When N2H4 adsorbed on GaN(0001) with OH on 3/4 of the top Ga atoms and H2O on the remaining 1/4 (coverage 0.95 per nm², intact) is calculated with ωB97M-V//r²SCAN+rVV10 (remark: not checked against measurements; the slab has an unscreened polarization field; the surface is metastable, as it has a lower form; at best metastable, as a reacted form is lower in r2SCAN+rVV10), the adsorption energy (negative if bound) is -0.68 eV.
We ran LAK on r²SCAN geometries on heavily aluminum-doped ZnSe (F-43m, 1.4×10²¹ dopant atoms/cm³ on 6.25% of the zinc sites) (periodic array of neutral dopants, at the undoped r2SCAN lattice, no spin-orbit coupling) (remark: the same calculation in HSE06 missed its lab check) and found that its computed doping-induced band gap change between the host-like band edges is 0.023 eV.
We ran DD-RSH-CAM on an interstitial Ni atom (Ni(i)) in hafnon (HfSiO4) (remark: a lower state may be missing; less sure for a partly filled d or f shell; this method missed its lab check) and found that its E(-/2-) - E_VBM is 7.83 eV and its E_CBM - E(-/2-) is 1.07 eV.
We ran binary-encounter-Bethe (BEB) theory on G0W0 levels//ωB97X-D3(BJ) on gaseous Ir(CO)(CNMe) (name: carbonyl(methyl isocyanide)iridium) (remark: not checked against measurements) and found that its electron-impact TICS at 50 eV is 17.5 Å², its electron-impact TICS at 70 eV is 18.3 Å², its electron-impact TICS at 100 eV is 17.8 Å², its electron-impact TICS at 200 eV is 14.2 Å², its electron-impact TICS at 500 eV is 8.46 Å² and its electron-impact TICS at 1000 eV is 5.15 Å².
When Sn on Zn's site near the interface of amorphous Al2O3 on amorphous InGaZn4O7 (2.7 Å into the amorphous InGaZn4O7 from interface 2, at a site bonded to 4 O) is calculated with HSE06 (remark: one site in one model), the total spin magnetization in charge state +2 is 0.00 Bohr magnetons, the length of the shortest bond formed by the Sn atom, with O, charge state +2 is 1.963 Å and the intrinsic atomic orbital (IAO) partial charge of Sn in charge state +2 is 1.62 e.
We ran LAK on r²SCAN geometries on an O atom (bonded to 3 Ga; 2.31 Å from the defect) at an O vacancy (charge 0; the missing O was bonded to 2 Ga and 1 Zn; nearest metals Zn at 1.5 Å, Ga at 1.9 Å, Ga at 2.4 Å, Ga at 2.9 Å and Zn at 3.2 Å) in amorphous Ga-Zn oxide (Ga:Zn = 1:2) (remark: such values missed their lab check; a learned potential made the glass; includes a lasting rearrangement of the glass) and found that its ¹⁷O quadrupole coupling constant (C_Q) is 5.19 MHz.
We ran r²SCAN-D4//ωB97X-D3(BJ) on the Cr(CO)4⁻ + N2⁺ ion-pair channel of gas-phase Cr(CO)4(N2) under electron impact (remark: not checked against measurements) and found that its thermochemical onset at 0 K is 14.60 eV.
When sodium- and gallium-codoped wurtzite ZnO, with 16.7% and 16.7% of cation sites occupied, respectively (stress-free, one quasi-random Zn32Na8Ga8O48 cell, lowest unconstrained path found for polarization reversal in 48 formula units) is calculated with r²SCAN (remark: not checked against measurements), the transition-state energy for polarization switching, relative to the initial polar state is 42.8 meV per formula unit.